Calculated properties

Ru2Ge (P-62m) by DFT-PBEsol → density of states within about 0.2 eV of the Fermi level 0.885 states/eV per atom, shear modulus (Hill average) 85.81 GPa, Young's modulus (Hill average) 230.9 GPa, elastic constant C11 354.6 GPa, elastic constant C12 242.5 GPa, elastic constant C13 173.5 GPa
CdSnAsSb (R3m), +4.5% uniaxial strain along [0001], other dimensions held by OFR2 → density of states within about 0.2 eV of the Fermi level 0.076 states/eV per atom, energy relative to the unstrained cell 11.84 meV/atom, uniaxial stress, positive in tension 2.940 GPa
ordered Mo0.5W0.5Au4 (No. 65) by DFT-r2SCAN → density of states within about 0.2 eV of the Fermi level 0.451 states/eV per atom
LaNiAl (C2/m) by DFT-r2SCAN → density of states within about 0.2 eV of the Fermi level 0.457 states/eV per atom, resistivity times mean free path, ρλ (mean over directions) 24.13 10⁻¹⁶ Ω m²
MoSi2-type Ti2Pd (I4/mmm) by DFT-PBEsol → density of states within about 0.2 eV of the Fermi level 0.620 states/eV per atom, mean Fermi velocity 4.230 10⁵ m/s, Drude plasma energy (mean over directions) 4.522 eV, Drude plasma energy (in the basal plane) 4.756 eV, Drude plasma energy (along c) 4.013 eV, resistivity times mean free path, ρλ (mean over directions) 11.18 10⁻¹⁶ Ω m²
Ti3Mo3Sb2 (R32) by DFT-PBEsol → density of states within about 0.2 eV of the Fermi level 0.625 states/eV per atom, shear modulus (Hill average) 91.68 GPa, Young's modulus (Hill average) 236.6 GPa, elastic constant C11 307.6 GPa, elastic constant C12 129.7 GPa, elastic constant C13 130.4 GPa
Sc2AuCu intermetallic (No. 225) by vdW-DF-cx → density of states within about 0.2 eV of the Fermi level 0.678 states/eV per atom, mean Fermi velocity 4.191 10⁵ m/s
ScV5 intermetallic (No. 65) by WC → density of states within about 0.2 eV of the Fermi level 1.574 states/eV per atom
La2Rh4NiPdB2 (No. 139), +3% uniaxial strain along [001] by DFT-PBEsol → density of states within about 0.2 eV of the Fermi level 0.200 states/eV per atom, energy relative to the unstrained cell 9.071 meV/atom, uniaxial stress, positive in tension 6.369 GPa
zirconium iridium germanide (ZrIrGe) (No. 189) by SCAN+rVV10 → density of states within about 0.2 eV of the Fermi level 0.493 states/eV per atom
L21 NbNi2Ga by DFT-HSE06 → density of states within about 0.2 eV of the Fermi level 0.364 states/eV per atom, mean Fermi velocity 4.942 10⁵ m/s
ordered LaTe0.5S0.5 (No. 160), on the lattice of Y2TeS by TM → density of states within about 0.2 eV of the Fermi level 0.184 states/eV per atom, mean Fermi velocity 3.571 10⁵ m/s
Mg4LaY (F-43m), -4.5% biaxial strain in the (110) plane by DFT-HSE06 → density of states within about 0.2 eV of the Fermi level 0.748 states/eV per atom, energy relative to the unstrained cell 29.59 meV/atom, mean in-plane stress, positive in tension -3.939 GPa
Ga2PN (P4/mmm), +2.4% biaxial strain in the (001) plane, other dimensions held by OFR2 → density of states within about 0.2 eV of the Fermi level 0.480 states/eV per atom, mean Fermi velocity 5.016 10⁵ m/s, energy relative to the unstrained cell 12.56 meV/atom, mean in-plane stress, positive in tension 6.288 GPa
molybdenum nitride (Mo4N3) (No. 65) by DFT-HSE06 → density of states within about 0.2 eV of the Fermi level 0.308 states/eV per atom
tungsten titanium carbide (W4TiC5) (No. 187) by r2SCAN-L → density of states within about 0.2 eV of the Fermi level 0.311 states/eV per atom, spin polarisation near the Fermi level 29.84 %, largest spin moment on one atom 0.435 μB